First-principles data

FePdNi4 (C2/m, #12), (100) surface, t_film = 15.1 Å by HSE → D(E) averaged from about 0.2 eV below to about 0.2 eV above EF 0.278 states/eV per atom, spin polarisation of the electronic states near the Fermi level -32.65 %, maximum site-projected spin moment 3.473 Bohr magnetons
YPd2Sn (Fm-3m), (110) surface, 7.1 Å film by HISS → D(E) averaged from about 0.2 eV below to about 0.2 eV above EF 0.294 states/eV per atom
NbPtGe (P-6m2, #187), (11-20) surface, t_film = 10.8 Å by GGA-PBEsol → D(E) averaged from about 0.2 eV below to about 0.2 eV above EF 0.670 states/eV per atom
Zr6AlAs2 (P-62m, #189), (10-10) surface, t_film = 6.3 Å by HSE → D(E) averaged from about 0.2 eV below to about 0.2 eV above EF 0.821 states/eV per atom
YAgAl (P-6m2, #187) by HSE → D(E) averaged from about 0.2 eV below to about 0.2 eV above EF 0.333 states/eV per atom
CaRh2Si2 (I4/mmm), (100) surface, 8.1 Å film by rVV10 → D(E) averaged from about 0.2 eV below to about 0.2 eV above EF 0.451 states/eV per atom
ordered CoTeCl0.5Br0.5 (Pmm2, #25) by PBEsol+SOC (remark: doubtful) → D(E) averaged from about 0.2 eV below to about 0.2 eV above EF 0.589 states/eV per atom
Ta2NbWC3 (R3m, #160), (11-20) surface, t_film = 4.6 Å by r²SCAN → D(E) averaged from about 0.2 eV below to about 0.2 eV above EF 0.402 states/eV per atom
Sc4Ag2ZnGa (R-3m, #166), (11-20) surface, t_film = 11.8 Å by DFT-LDA → D(E) averaged from about 0.2 eV below to about 0.2 eV above EF 1.052 states/eV per atom
Sr3IrN3 (P6_3/m, #176), (0001) surface, t_film = 7.9 Å by r2SCAN+D3(BJ) → D(E) averaged from about 0.2 eV below to about 0.2 eV above EF 0.782 states/eV per atom
Mg6PtAg2 (P-3m1, #164) by HISS → D(E) averaged from about 0.2 eV below to about 0.2 eV above EF 0.236 states/eV per atom
Ca2PtAu (P4/mmm), (110) surface, 7.4 Å film by HSE03 (remark: doubtful) → D(E) averaged from about 0.2 eV below to about 0.2 eV above EF 0.276 states/eV per atom
PtNb2Se6 (C2/m, #12), 2D slab, 2 layers thick by rev-vdW-DF2 → D(E) averaged from about 0.2 eV below to about 0.2 eV above EF 0.208 states/eV per atom
Y3Cu4Zn2 (C2/m) by BEEF-vdW → D(E) averaged from about 0.2 eV below to about 0.2 eV above EF 0.742 states/eV per atom
Hf2Ni2Zn3 (C2/m, #12), (100) surface, t_film = 8.2 Å by DFT-LDA → D(E) averaged from about 0.2 eV below to about 0.2 eV above EF 0.804 states/eV per atom
Ni2Sn3, (0001) film, about 12 Å thick, with Ge for the outermost Sn by r²SCAN (remark: doubtful) → D(E) averaged from about 0.2 eV below to about 0.2 eV above EF 0.469 states/eV per atom
TaPt2Si3 (Pmc2_1, #26), (110) surface, t_film = 10.0 Å by r²SCAN → D(E) averaged from about 0.2 eV below to about 0.2 eV above EF 0.372 states/eV per atom
YAuCuSi2 (I-4m2) by HSE → D(E) averaged from about 0.2 eV below to about 0.2 eV above EF 0.171 states/eV per atom
PtSnTe (Pca2_1, #29), (100) surface, t_film = 6.5 Å by r2SCAN+SOC → D(E) averaged from about 0.2 eV below to about 0.2 eV above EF 0.229 states/eV per atom
Ni6Ge2Si (P-62m, #189), (10-10) surface, t_film = 11.1 Å by HSE → D(E) averaged from about 0.2 eV below to about 0.2 eV above EF 0.285 states/eV per atom
Zr8N2O (C2/m, #12), (010) surface, t_film = 11.5 Å by GGA-PBEsol → D(E) averaged from about 0.2 eV below to about 0.2 eV above EF 0.779 states/eV per atom
NiSnSb (Pmn2_1, #31), (110) surface, t_film = 8.7 Å by r2SCAN+rVV10 → D(E) averaged from about 0.2 eV below to about 0.2 eV above EF 0.427 states/eV per atom
La2Rh2Ga (Cmce, #64), (110) surface, t_film = 10.1 Å by vdW-DF2 → D(E) averaged from about 0.2 eV below to about 0.2 eV above EF 0.929 states/eV per atom
MgLa2Pt2Al3 (Cm, #8), (010) surface, t_film = 8.7 Å by GGA-PBEsol → D(E) averaged from about 0.2 eV below to about 0.2 eV above EF 0.592 states/eV per atom
Y3CuAl3Ge2 (P-62m, #189) by r2SCAN-L → D(E) averaged from about 0.2 eV below to about 0.2 eV above EF 0.446 states/eV per atom
MnS5F (P1, #1), 2D slab, 2 layers thick by rVV10 → D(E) averaged from about 0.2 eV below to about 0.2 eV above EF 0.303 states/eV per atom, spin polarisation of the electronic states near the Fermi level 17.66 %, maximum site-projected spin moment 3.453 Bohr magnetons
Zr3Ni2Si4 (C2/m, #12) by GGA-PBEsol → D(E) averaged from about 0.2 eV below to about 0.2 eV above EF 0.376 states/eV per atom, GH 93.01 GPa, E_Hill 235.6 GPa, Poisson's ratio (Hill) 0.267, polycrystalline longitudinal sound velocity 6.891 km/s, speed of sound (shear waves, polycrystal) 3.886 km/s
Y4Ir2Pd (R-3m), (10-11) surface, 8.2 Å film by vdW-DF-C09 → D(E) averaged from about 0.2 eV below to about 0.2 eV above EF 0.748 states/eV per atom
W2Fe3Si (P63/mmc), (10-10) surface, 8.1 Å film by r²SCAN → D(E) averaged from about 0.2 eV below to about 0.2 eV above EF 0.656 states/eV per atom, spin polarisation of the electronic states near the Fermi level -31.76 %, maximum site-projected spin moment 3.135 Bohr magnetons
BaCaIrGa (R3m), (11-20) surface, 4.3 Å film by r2SCAN+D3(BJ)-ATM+SOC → D(E) averaged from about 0.2 eV below to about 0.2 eV above EF 0.660 states/eV per atom
Y5AuCu4 (P4/mmm) by r²SCAN → D(E) averaged from about 0.2 eV below to about 0.2 eV above EF 0.575 states/eV per atom
NbRh (Pmma, #51), (100) surface, t_film = 20.4 Å by SG4 → D(E) averaged from about 0.2 eV below to about 0.2 eV above EF 0.781 states/eV per atom